DFT results

monoclinic Ag₂HgSiSeTe₃ [Cm] / PBEsol+D3(BJ) / mean atomic volume 27.6 Å^3/atom
zinc-blende beryllium sulfide [F-43m], under biaxial strain of -0.5% in the (111) plane / optPBE-vdW / mean atomic volume 14.5 Å^3/atom